Task: estimate the ωB97M-V//r2SCAN+rVV10 with a CCSD(T) cluster correction result for the etch step (*O)Si(CH3)3 + HF(g) + HF(g) → (*O)SiF(CH3)2 + CH4(g) + HF(g) (HF replacing CH3, with a second HF as the proton's relay) on α-cristobalite SiO2(101) with 2.4 OSiMe3 and 2.4 OH per nm² (1.63 nm² cell) (remark: not checked against measurements).
Answer: co-adsorption energy of both molecules before reaction (negative if bound) -1.28 eV, reaction energy (from the separated reactants to the separated products) -1.73 eV and reaction energy (from the separated reactants to the adsorbed products, before desorption) -2.19 eV

Q: What does RPBE//r2SCAN+rVV10 give for the etch step (*N)2(*NH)Si(OH) + H2O(g) + H2O(g) → (*N)(*NH)Si(OH)2 + *NH + H2O(g) (H2O breaking the Si-N back bond (to *N), with a second H2O as the proton's relay) on β-Si3N4(0001) with 6.0 NH2 and 6.0 NH per nm² (1.50 nm² cell) (remark: not checked against measurements)?
A: The co-adsorption energy of both molecules before reaction (negative if bound) is -0.43 eV, the reaction energy (from the separated reactants to the separated products) is 1.79 eV, the reaction energy (from the separated reactants to the separated products, at the best site found) is 0.53 eV and the reaction energy (from the separated reactants to the adsorbed products, before desorption) is 1.74 eV.